First-principles data

Task: estimate the HSE06 + SOC result for hole-type charge carriers in MgInGaTe₄ (I4̄).
Answer: Seebeck coefficient at 300 K (doping 1e+18 per cm³) 485 μV/K, Seebeck coefficient at 300 K (doping 1e+19 per cm³) 290 μV/K, Seebeck coefficient at 300 K (doping 1e+20 per cm³) 119 μV/K and Seebeck coefficient at 300 K (doping 1e+21 per cm³) 36 μV/K

Task: estimate the r²SCAN + SOC result for electrons in HgIn2Se4 (I-4).
Answer: Seebeck coefficient at 300 K (doping 1e+18 per cm³) -226 μV/K, Seebeck coefficient at 300 K (doping 1e+19 per cm³) -79 μV/K and Seebeck coefficient at 300 K (doping 1e+20 per cm³) -23 μV/K